Computed values

When intermetallic Ta2CuAgAl2 [#12] is calculated with r2SCAN meta-GGA, the DOS near EF (about ±0.4 eV) is 0.519 states/eV per atom, the max. Γ phonon freq. (computed cell) is 491.1 cm^-1 and the excess enthalpy over a mechanical mixture of Imma TaCuAl and Imma TaAgAl is 10.01 meV atom⁻¹.
When Co2NiCu3Sn6 [R-3] (at 12 GPa) is calculated with DFT (PBEsol), the DOS near EF (about ±0.4 eV) is 0.495 states/eV per atom.